Calculated properties

| Crystal | Symmetry | Case | Method | Unit cell dimension a [Å] | b lattice parameter [Å] | Lattice parameter c [Å] | Average distance from the dopant site to its nearest neighbor [Å] | Atomic volume change ΔΩ/Ω0 [%] |
|---|---|---|---|---|---|---|---|---|
| LaAuSTe | Pbcm | As incorporated on the S sublattice, substituted fraction x = 1/8 | DFT-r2SCAN | 6.585 | 7.805 | 8.057 | 2.492 | 0.776 |